Relaxed structures from a DFT study of Hf on Ge's site next to P on Ge's site in GeO2 (P3121)

They can include metastable forms and reference structures, such as a clean host or a free molecule. Learned potentials proposed many of the starting structures, and made any amorphous part.

A periodic cell (Ge40HfO84P, charge +1), relaxed in HSE06:
126
Lattice="-2.533 4.3873 -11.3955 12.6649 -4.3873 0 -10.1319 -8.7745 0" pbc="T T T"
Ge -6.218 -1.999 -11.391
Ge 3.838 -2.013 -11.342
P -3.851 2.309 -11.286
Ge 1.533 2.396 -11.267
O 0.745 -4.837 -10.874
O -1.819 -0.449 -10.928
O -4.225 -4.871 -10.824
O -9.322 -4.848 -10.846
O 8.261 -0.748 -10.777
O -6.805 -0.46 -10.826
O 3.242 -0.481 -10.796
O -3.791 -7.56 -10.122
O 1.325 -7.464 -10.061
O -6.297 -3.116 -10.057
O -3.86 1.281 -10.137
O -1.27 -3.071 -10.048
O 3.795 -3.121 -10.002
O 1.403 1.382 -9.86
Ge -10.313 -4.359 -9.495
Ge -5.263 -4.399 -9.504
Ge -0.242 -4.375 -9.513
Ge 4.838 -4.41 -9.481
Ge -2.765 -0.015 -9.534
Ge 2.337 -0.002 -9.386
Ge 7.28 -0.049 -9.439
O -6.275 -5.705 -8.969
O -1.26 -5.678 -8.966
O 3.838 -5.728 -8.96
O -3.81 -1.268 -8.976
O -1.234 3.124 -8.983
O 1.272 -1.266 -8.86
O 6.265 -1.321 -8.878
O -1.752 -8.334 -8.205
O 0.765 -3.927 -8.167
O -1.805 0.531 -8.21
O 5.818 -3.958 -8.111
O -9.335 -3.937 -8.12
O -4.308 -3.894 -8.136
O 3.391 0.435 -8.072
Ge -6.192 -6.762 -7.585
Ge -1.146 -6.796 -7.636
Ge 3.93 -6.785 -7.578
Ge -3.706 -2.358 -7.603
Ge 1.368 -2.418 -7.554
Ge -1.157 2.042 -7.623
Ge 6.4 -2.432 -7.529
O 0.487 -7.116 -7.132
O -4.55 -6.971 -7.058
O -2.064 -2.586 -7.085
O 8.061 -2.634 -7.06
O 0.462 1.768 -7.06
O 2.999 -2.659 -7.001
O -7.112 -2.625 -7.006
O 2.99 -6.151 -6.255
O -7.12 -6.1 -6.269
O 10.595 -1.764 -6.261
O -4.585 -1.704 -6.251
O -2.018 -6.202 -6.25
O 0.47 -1.845 -6.177
O 5.529 -1.813 -6.163
Ge 1.352 -6.454 -5.771
Ge -3.651 -6.396 -5.682
Ge 6.458 -6.351 -5.674
Ge -8.758 -6.329 -5.736
Ge -1.181 -2.05 -5.681
Ge 8.972 -2.025 -5.698
Ge 3.879 -2.005 -5.645
O 0.625 -4.943 -5.314
O 3.279 -9.188 -5.197
O 3.298 -0.441 -5.169
O -1.781 -9.274 -5.149
O -4.215 -4.846 -5.123
O 5.829 -4.822 -5.131
O -1.747 -0.504 -5.126
O -3.795 -7.512 -4.353
O 1.256 -7.481 -4.366
O -8.832 -7.386 -4.357
O -1.317 -3.172 -4.349
O 3.787 -3.073 -4.261
O 8.9 -3.124 -4.346
O -6.219 -3.037 -4.302
Ge -0.34 -4.557 -3.926
Ge -2.784 -8.813 -3.8
Ge 2.298 -8.762 -3.82
Ge -5.224 -4.364 -3.789
Ge 4.847 -4.368 -3.762
Ge 9.949 -4.384 -3.777
Ge 2.317 0.088 -3.831
O 1.293 -10.07 -3.266
O -1.377 -5.819 -3.334
O -6.276 -5.635 -3.26
O 6.319 -1.33 -3.257
O 3.825 -5.674 -3.248
O 8.958 -5.688 -3.181
O 1.315 -1.189 -3.234
O 0.697 -4.13 -2.603
O -6.82 -8.252 -2.465
O 3.282 -8.301 -2.459
O -1.819 -8.381 -2.409
O -4.245 -3.915 -2.401
O 5.838 -3.925 -2.397
O 10.945 -3.921 -2.427
Ge 1.422 -11.149 -1.908
Ge -1.209 -6.832 -1.92
Ge 3.886 -6.772 -1.9
Ge -6.207 -6.73 -1.906
Ge 6.475 -2.39 -1.884
Hf 1.35 -2.499 -1.841
Ge -3.762 -2.362 -1.824
O 3.051 -11.4 -1.361
O -4.579 -6.989 -1.359
O 0.434 -7.046 -1.386
O 8.132 -2.617 -1.402
O 5.505 -7.026 -1.318
O 3.116 -2.708 -1.131
O -2.15 -2.604 -1.075
O -7.099 -6.092 -0.551
O -2.054 -6.144 -0.557
O 2.959 -6.134 -0.567
O 0.528 -10.577 -0.523
O -4.458 -10.513 -0.476
O 8.005 -6.119 -0.492
O 0.094 -1.867 -0.4
Ge -1.123 -10.783 -0.027
Ge 3.937 -10.743 -0.008
Ge 1.33 -6.408 -0.04

A periodic cell (Ge40HfO84P, charge +1), relaxed in DD-r2SCAN (33.9% exact exchange):
126
Lattice="-2.4979 4.3265 -11.2657 12.4895 -4.3265 0 -9.9916 -8.653 0" pbc="T T T"
Ge 3.786 -1.969 -11.213
P -3.794 2.293 -11.159
Ge 1.52 2.38 -11.141
O 0.718 -4.75 -10.76
O -1.804 -0.423 -10.82
O -9.211 -4.765 -10.735
O -4.18 -4.783 -10.711
O 8.128 -0.718 -10.665
O 3.182 -0.454 -10.681
O -6.725 -0.431 -10.712
O -3.753 -7.434 -9.999
O -3.821 1.277 -10.015
O 1.289 -7.343 -9.943
O -6.222 -3.052 -9.939
O 3.722 -3.061 -9.881
O -1.271 -3.01 -9.93
O 1.363 1.38 -9.747
Ge -10.194 -4.297 -9.39
Ge -5.211 -4.334 -9.399
Ge -0.264 -4.313 -9.408
Ge 4.747 -4.348 -9.376
Ge -2.744 -0.014 -9.432
Ge 2.279 0.002 -9.281
Ge 7.154 -0.049 -9.333
O 3.77 -5.666 -8.872
O -6.206 -5.636 -8.876
O -1.261 -5.614 -8.873
O -3.765 -1.267 -8.884
O -1.233 3.068 -8.887
O 1.238 -1.264 -8.769
O 6.159 -1.321 -8.785
O -1.748 -8.233 -8.103
O 0.739 -3.889 -8.07
O -1.787 0.506 -8.115
O -9.216 -3.9 -8.027
O -4.262 -3.855 -8.038
O 5.718 -3.92 -8.011
O 3.325 0.418 -7.976
Ge -1.13 -6.716 -7.552
Ge -6.105 -6.678 -7.501
Ge 3.88 -6.705 -7.496
Ge 1.35 -2.399 -7.47
Ge -3.649 -2.338 -7.518
Ge -1.136 1.999 -7.537
Ge 6.308 -2.412 -7.442
O 0.493 -7.016 -7.06
O -4.474 -6.874 -6.99
O -2.022 -2.556 -7.006
O 7.958 -2.598 -6.989
O 0.471 1.743 -6.985
O -6.999 -2.587 -6.937
O 2.97 -2.622 -6.929
O -1.977 -6.114 -6.173
O 2.963 -6.063 -6.184
O -7.006 -6.012 -6.19
O -4.507 -1.677 -6.175
O 10.459 -1.739 -6.186
O 0.476 -1.817 -6.102
O 5.461 -1.783 -6.086
Ge 1.337 -6.347 -5.709
Ge -8.633 -6.225 -5.67
Ge -3.599 -6.294 -5.62
Ge 6.372 -6.247 -5.612
Ge -1.16 -2.007 -5.613
Ge 3.824 -1.962 -5.579
Ge 8.847 -1.982 -5.637
O 0.606 -4.854 -5.264
O -1.774 -9.128 -5.1
O 3.218 -9.041 -5.148
O -4.17 -4.761 -5.074
O 5.735 -4.736 -5.082
O -1.737 -0.48 -5.075
O 3.232 -0.418 -5.112
O -3.766 -7.395 -4.302
O 1.223 -7.357 -4.313
O -8.727 -7.263 -4.297
O -1.31 -3.112 -4.288
O 8.758 -3.063 -4.293
O -6.15 -2.98 -4.25
O 3.715 -3.017 -4.205
Ge -0.359 -4.5 -3.886
Ge -2.773 -8.691 -3.76
Ge 2.243 -8.638 -3.78
Ge 2.252 0.085 -3.783
Ge -5.173 -4.304 -3.748
Ge 4.761 -4.306 -3.72
Ge 9.787 -4.321 -3.735
O -1.379 -5.761 -3.313
O 1.255 -9.943 -3.24
O -6.206 -5.574 -3.233
O 3.76 -5.612 -3.222
O 8.812 -5.62 -3.153
O 6.211 -1.329 -3.228
O 1.259 -1.19 -3.216
O 0.669 -4.115 -2.562
O -1.815 -8.282 -2.378
O -6.749 -8.157 -2.427
O 3.223 -8.204 -2.428
O -4.201 -3.876 -2.368
O 5.749 -3.889 -2.365
O 10.778 -3.881 -2.393
Ge 1.404 -11.005 -1.891
Ge -1.193 -6.752 -1.904
Ge -6.122 -6.652 -1.887
Ge 3.837 -6.694 -1.882
Ge 6.39 -2.371 -1.864
Hf 1.338 -2.489 -1.821
Ge -3.707 -2.341 -1.803
O 3.023 -11.237 -1.359
O 0.435 -6.958 -1.379
O -4.505 -6.893 -1.353
O 8.035 -2.582 -1.395
O 5.444 -6.928 -1.312
O 3.11 -2.674 -1.14
O -2.101 -2.562 -1.081
O -2.015 -6.052 -0.553
O 2.928 -6.051 -0.56
O -4.375 -10.364 -0.462
O 0.535 -10.427 -0.513
O -6.989 -6.004 -0.54
O 7.909 -6.035 -0.475
O 0.113 -1.828 -0.375
Ge -1.104 -10.617 -0.029
Ge 3.883 -10.577 -0.011
Ge -3.632 -6.279 0.001
Ge 1.311 -6.307 -0.046

A periodic cell (Ge40HfO84P, charge +1), relaxed in r2SCAN:
126
Lattice="-2.4937 4.3191 -11.3492 12.4683 -4.3191 0 -9.9746 -8.6383 0" pbc="T T T"
Ge 3.781 -1.955 -11.3
Ge -6.113 -1.936 -11.348
P -3.778 2.312 -11.244
Ge 1.518 2.381 -11.232
O 0.718 -4.705 -10.863
O -1.79 -0.383 -10.921
O -9.212 -4.726 -10.849
O -4.169 -4.728 -10.815
O 8.107 -0.671 -10.776
O -6.712 -0.384 -10.816
O 3.171 -0.411 -10.792
O -3.832 1.305 -10.071
O -3.794 -7.394 -10.036
O 1.241 -7.317 -9.991
O -6.248 -3.022 -9.985
O -1.3 -2.984 -9.976
O 3.676 -3.035 -9.932
O 1.314 1.393 -9.807
Ge -10.191 -4.294 -9.462
Ge -5.209 -4.321 -9.467
Ge -0.271 -4.307 -9.476
Ge -2.74 -0.011 -9.501
Ge 4.728 -4.337 -9.448
Ge 2.258 0.001 -9.357
Ge 7.128 -0.043 -9.396
O 3.728 -5.675 -8.964
O -6.231 -5.638 -8.963
O -1.298 -5.622 -8.96
O -3.791 -1.278 -8.973
O -1.267 3.039 -8.969
O 1.195 -1.285 -8.867
O 6.114 -1.34 -8.877
O -1.738 -8.261 -8.136
O -9.195 -3.936 -8.072
O -4.246 -3.885 -8.074
O 0.742 -3.928 -8.105
O -1.78 0.458 -8.14
O 5.707 -3.954 -8.048
O 3.313 0.382 -8.021
Ge -6.092 -6.674 -7.559
Ge -1.124 -6.71 -7.604
Ge 3.881 -6.704 -7.558
Ge -3.633 -2.338 -7.573
Ge -1.126 1.984 -7.586
Ge 1.353 -2.403 -7.529
Ge 6.3 -2.416 -7.498
O 0.524 -7.019 -7.128
O -4.434 -6.887 -7.071
O -1.979 -2.571 -7.079
O 7.978 -2.611 -7.067
O 0.507 1.708 -7.052
O -6.948 -2.61 -7.019
O 3.001 -2.635 -7.01
O 0.504 -10.356 -6.201
O -1.945 -6.081 -6.193
O -6.958 -5.982 -6.208
O 2.996 -6.032 -6.208
O -4.463 -1.654 -6.196
O 0.515 -1.788 -6.125
O 5.484 -1.754 -6.11
Ge -3.595 -6.279 -5.663
Ge 1.346 -6.327 -5.748
Ge -8.611 -6.209 -5.707
Ge 6.366 -6.232 -5.657
Ge -1.148 -1.991 -5.652
Ge 8.836 -1.969 -5.679
Ge 3.82 -1.951 -5.623
O 0.621 -4.803 -5.314
O -1.77 -9.068 -5.165
O 3.209 -8.99 -5.209
O 3.225 -0.379 -5.174
O -4.168 -4.716 -5.137
O 5.724 -4.692 -5.148
O -1.731 -0.433 -5.139
O -3.805 -7.37 -4.314
O 1.189 -7.325 -4.319
O -8.744 -7.229 -4.296
O -1.328 -3.082 -4.29
O -6.181 -2.959 -4.258
O 8.702 -3.038 -4.3
O 3.674 -2.997 -4.218
Ge -0.36 -4.491 -3.91
Ge -2.778 -8.676 -3.79
Ge 2.227 -8.628 -3.806
Ge -5.177 -4.297 -3.774
Ge 4.743 -4.303 -3.751
Ge 9.758 -4.312 -3.764
Ge 2.24 0.083 -3.807
O -1.409 -5.764 -3.351
O 1.21 -9.945 -3.281
O -6.233 -5.584 -3.276
O 3.718 -5.627 -3.274
O 6.17 -1.349 -3.275
O 1.224 -1.205 -3.252
O 8.757 -5.632 -3.212
O 0.675 -4.136 -2.557
O -1.81 -8.304 -2.377
O -6.73 -8.19 -2.42
O 3.221 -8.238 -2.422
O -4.191 -3.908 -2.364
O 5.743 -3.926 -2.364
O 10.757 -3.918 -2.387
Ge 1.404 -10.999 -1.902
Ge -6.105 -6.653 -1.898
Ge -1.184 -6.747 -1.915
Ge 3.838 -6.696 -1.9
Ge 6.384 -2.378 -1.879
Hf 1.335 -2.488 -1.83
Ge -3.7 -2.341 -1.819
O 3.05 -11.244 -1.392
O 0.471 -6.975 -1.408
O -4.46 -6.901 -1.386
O 5.473 -6.941 -1.35
O 8.052 -2.605 -1.421
O 3.128 -2.69 -1.177
O -2.062 -2.563 -1.112
O 0.567 -10.404 -0.484
O -4.338 -10.322 -0.451
O -6.943 -5.981 -0.515
O -1.974 -6.019 -0.531
O 2.963 -6.024 -0.54
O 7.926 -5.997 -0.458
O 0.146 -1.794 -0.359
Ge -1.101 -10.591 -0.024
Ge 3.879 -10.556 -0.01
Ge 1.319 -6.291 -0.046
